When orthorhombic LaScO3 (Pnma) (+1.5% uniaxial strain along [001]) is calculated with DFT-PBEsol, the maximum first-shell La–neighbour separation r_max is 2.883 Å and the mean lateral strain ε_lat is -0.485 %. When Ca3Ag3P2As (P-6, no. 174) (-3% strain along [1-100], no Poisson relaxation) is calculated with DFT-PBEsol, the E_strain is 8.199 meV/atom and the stress along the uniaxial loading direction (positive for tension) is -4.501 GPa.